DFT results

Fe2GeO5 [P42/mbc, no. 135] | HSE06 | average volume per atom: 11.1 Å3/atom
MnSc2HfSe6 [R3, no. 146] | r²SCAN+rVV10 | average volume per atom: 23.9 Å3/atom
Fe7CoAlSn [R3m, no. 160], double counting: fixed, bands: r2scan, kelvin: 600 | r²SCAN+DMFT at 600 K with a fixed double counting | magnetic-ion share of the DMFT DOS at the gap edge where that share is smaller (0 if gapless or if a wide band sets the gap): 0.00 % | site-averaged persistent magnetic moment μ_Fe in DMFT: 1.70 μB
Nb7Ge [C2/m, no. 12] | r2SCAN | total magnetic moment per atom: 0.00 μB per atom
Cs2BiCu3S4 [P213, no. 198] | r²SCANh | heat of formation: -0.70 eV atom⁻¹
Mn2Nb9S6 [P-62m, no. 189] | r²SCAN+rVV10 | average volume per atom: 18.2 Å3/atom
YNiHgZn3 [R3m, no. 160] | r2SCAN | heat of formation: -0.26 eV atom⁻¹
Tm5OsTe4 [C2/m, no. 12] | r²SCAN+rVV10 (remark: 4f moments left out) | total magnetic moment per atom: 0.00 μB per atom
Bi2O3 [Fd-3m, no. 227] | r2SCAN | volumetric mass density: 8.53 g/cc | E_hull (compound itself excluded from the hull): 39 meV/atom | E_coh: 3.83 eV atom⁻¹ [lab value: Bi2O3 (P21/c): cohesive energy 1735.6 kJ/mol (298 K, standard enthalpy of atomisation); Bi2O3 (monoclinic, P21/c): density 9200 kg/m³, or 9.2 g/cm³]
Lu6MnCo9Si2 [P-3m1, no. 164] | r2SCAN | heat of formation: -0.33 eV atom⁻¹
Fe3Ir4B [P63/mmc] | r2SCAN | average volume per atom: 12.7 Å3/atom
TiCO3 [Cmmm, no. 65] | r²SCAN+U+rVV10 | heat of formation: -2.14 eV atom⁻¹